* Li2MgO8Ti3 in R-3m, element: Li: r²SCAN+U largest linear strain of the host on filling with lithium 0.7 %, average Li intercalation voltage 1.48 V, specific capacity Q at full Li insertion 166 mAh/g